First-principles data

Na3Mg2BiO6 (C2/m), neutral Li interstitial, 36-atom cell, from the pure elements | r2SCAN+D4 (remark: doubtful: it includes the strain energy of another functional's geometry) | E_form -0.10 eV
Sn3SeTe2 (P-3m1, No. 164), substitutional sulfur impurity at the selenium site, 1 of 4 replaced | WC (remark: doubtful: it includes the strain energy of another functional's geometry) | substitutional energy 0.24 eV
LaYZnAl (F-43m), neutral La vacancy, 32-atom cell | BLYP | electronic density of states near the Fermi level (within about 0.4 eV) 0.844 states/eV per atom
ordered FePd2Se0.5S1.5 (Cm, No. 8) | DFT (r2SCAN) | electronic density of states near the Fermi level (within about 0.4 eV) 0.517 states/eV per atom
Pt8Cu3AgGa4 (Immm, No. 71) | DFT (PBEsol) | theoretical E_gap 0.00 eV
mercuric selenide, neutral selenium vacancy in a sheet, 32-atom host supercell, Hg-rich regime | DFT (r2SCAN) | E_form 0.76 eV
δ-manganese(II) orthogermanate(0 1 0), thickness t = 9.3 Å | hybrid DFT (HSE06) (remark: not the ground state) | net magnetic moment μ 1.43 Bohr magnetons per atom
Rb2MgClBr3 (Immm), (100) surface, 7.5 Å film | DFT (r2SCAN) | E_vac − E_CBM 1.61 eV
Pt5AlSn (P4/mmm, No. 123), neutral hydrogen interstitial defect, 28 atoms per supercell | r2SCAN+SOC | electronic density of states near the Fermi level (within about 0.4 eV) 0.381 states/eV per atom
Ba4Pd4LiAg3Zn4 (R3m, No. 160) | DFT (r2SCAN) | ΔHf -0.43 eV per atom
Cd2SeTe (P4/nmm), (100) surface, 6.3 Å film | DFT (r2SCAN) | γ_surf 0.55 J/m2
Hf3V2Se9Te (P3m1, No. 156), substitutional niobium impurity at the vanadium site (next to 6 Se), 1 of 6 replaced | PET-OMat-S (machine-learned potential) (remark: doubtful: it includes the strain energy of another functional's geometry) | substitutional energy -0.62 eV